Simulation summary

1. the gas-phase reaction Pt(CH3)2(CO)2 → Pt(CO)2 + C2H6: PBE0-D3(BJ) (remark: the same calculation in ωB97M-V missed its lab check on main-group barriers) ΔH‡(298 K), single step 186.5 kJ mol⁻¹, activation entropy of an individual reaction step at 298 K and 1 bar -11 J/(mol K)
2. uncovered TiN(100) vs. amorphous Si3N4 functionalized with NH2 at 4.3/nm² and NH at 4.3/nm², initial uptake of tricarbonyl(2,3-dimethylbutadiene)ruthenium after the inhibitor acetylacetone (enol) (100 Pa; a full layer wherever it stays), partial pressure of the precursor: 10 Pa: transition-state theory on rev-vdW-DF2//r2SCAN+rVV10 (no better than guessing on published processes) (remark: this method missed its lab check on sticking probabilities; first steps on ideal surfaces, not a film's selectivity; one patch of a glass that a learned potential made; the slab has a lower form; this approach missed its lab check on selectivity; uptake on TiN(100) may be too low) orders of magnitude in uptake-rate ratio, TiN(100) over Si3N4, at 150 °C -32.8, orders of magnitude in uptake-rate ratio, TiN(100) over Si3N4, at 250 °C -27.0, orders of magnitude in uptake-rate ratio, TiN(100) over Si3N4, at 350 °C -23.0
3. lone tungsten atom on a free-standing one-layer InSe membrane with one missing Se atom in the top face: RPBE on r2SCAN+rVV10 geometries (remark: the same calculation in r2SCAN+rVV10 missed its lab check; may not be converged; the highest hop lies on one face, not in the crossing) energy at the penetration transition state, referenced to the free atom -2.13 eV, energy of the penetration transition state referenced to the adatom on the pristine sheet -1.20 eV
4. single Ta atom on freestanding 1H-WSe2 monolayer with two adjacent Se column vacancies (four Se atoms missing), at its final position after adsorption: r2SCAN+rVV10 (remark: this method missed its lab check) distance of the atom from the monolayer mid-plane 1.62 Å
5. amorphous HfO2 surface with an OH density of 6.7 nm⁻², reaction O-[C3H9Si]* + HfCp(NMe2)3 → O-Hf(C5H5)(NMe2)2* + [C3H9Si]NMe2 (HfCp(NMe2)3 = (cyclopentadienyl)tris(dimethylamido)hafnium) at a full inhibitor layer of (dimethylamino)trimethylsilane (bound by SiMe3(NMe2) + H* → SiC3H9* + C2H7N; 2.5 per nm²), 1.19 nm² surface unit cell, gas-phase pressure of 10 Pa: transition-state theory on HSE06-D3(BJ)//r2SCAN+rVV10 (remark: not checked against measurements; a higher saddle may lie on the way; from a constrained structure, not a true saddle; one patch of a glass that a learned potential made; the true top may be higher; with estimated vibrations) log10 k_fwd (k_fwd in s⁻¹, adsorbed reactant) at 250 °C -17.3
6. Ta2N in P-31m, Sn on Ta's site: optB86b-vdW on r2SCAN geometries (remark: not checked against measurements) Sn impurity formation energy, referenced to bulk Sn and bulk Ta 3.63 eV
7. chlorine-terminated Si(001) 2×1 surface, band of the Ge-Si stretch of Si bonded to three Cl and Ge (mixed with the skeletal bend at Si bonded to three Cl and Ge; symmetric Si-Cl stretch of Cl bonded to Si; one mode per cell) at the reacting site after the step SiCl2(g) + Cl* → SiCl3* (at a surface Ge atom next to Ge), 2.4 nm² supercell: GGA-PBEsol (remark: the product may have lower forms) ⟨d⟩ of the stretching bonds 2.395 Å
8. α-cristobalite SiO2(101) with 4.9 single silanols per nm², O atom (in Cl3H2HfO3Zr; bonded to Hf and Zr) of the adsorbed product of the step Zr-O-H* + HfCl4 → Zr-O-HfCl3* + HCl (earlier: ZrCl4 binds at O-H and loses Cl as HCl, then H2O replaces the grafted group's Cl with OH, releasing HCl (three times)), coverage 0.61 per nm²: HSE06 ΔSCF on r2SCAN+rVV10 geometries (remark: not checked against measurements; the product may have lower forms) ΔBE(O 1s) vs. gas-phase H2O (reference O bonded to 2 H) -3.48 eV
9. freestanding (011)-oriented Hf0.5Zr0.5O2 thin film 12 cation layers thick, cut from the ferroelectric orthorhombic Pca2_1 phase, polarization along c, alternating Hf and Zr planes, 1×2 supercell, 1 O²⁻ moved from the negative to the positive surface per 75 Å² cell: r2SCAN on r2SCAN+rVV10 geometries (remark: not checked against measurements) surface energy σ (mean of both faces) 1.64 J/m2, E − E(bulk monoclinic P21/c) 375.0 meV per cation, relative energy of the parent bulk polymorph, referenced to bulk monoclinic P21/c 54.6 meV per cation, electron potential energy in vacuum outside the positive polar surface minus that outside the negative one -0.01 eV
10. O_i in a-In-Zn-O (In:Zn = 1:1), peroxide dumbbell when relaxed at charge 0, O–Zn 2.12 Å and O–In 2.19 Å at one end, O–In 2.25/2.34/2.55 Å at the other, εF at CBM, vs. ½O2: DD-PBE0 (remark: a learned potential made the glass; not checked against measurements, and a related check on crystals missed; one site in one model) formation energy of the defect in the 0 charge state 0.66 eV
11. gas-phase reaction MoCl5 + cyclo[NHSiH2NHSiH2] → Mo(cyclo[NSiH2NHSiH2])Cl4 + HCl, second reactant: a molecular model of a silazane ring of two Si; surface modeled: silicon nitride: transition-state theory with Eckart tunneling on ωB97M-V//ωB97X-D3(BJ) (remark: not checked against measurements; a structure keeps a stray imaginary mode) log₁₀[k∞(100 °C)/(cm³ molec⁻¹ s⁻¹)] -14.8, log₁₀[k∞(200 °C)/(cm³ molec⁻¹ s⁻¹)] -15.0, log₁₀[k∞(300 °C)/(cm³ molec⁻¹ s⁻¹)] -15.0, log₁₀[k∞(400 °C)/(cm³ molec⁻¹ s⁻¹)] -15.0
12. hexagonal gallium mononitride, B–N defect pair (B_{Ga}–N_{i}), charge +1, spin 1, about Cs symmetry, nucleus: N with 1 N at 1.27 Å, 1 B at 1.61 Å and 1 Ga at 2.12 Å, part of the defect and with the most spin: HSE a_iso(¹⁴N) 17.9 MHz, axial part b of the ¹⁴N hyperfine interaction (A∥ = a_iso + 2b) 13.8 MHz, CQ(¹⁴N) 0.79 MHz, EFG asymmetry parameter η 0.13, spin-up minus spin-down electron count in the atom's Voronoi cell 0.826 electrons, spin-up minus spin-down s occupation in the atom's PAW sphere 0.022 electrons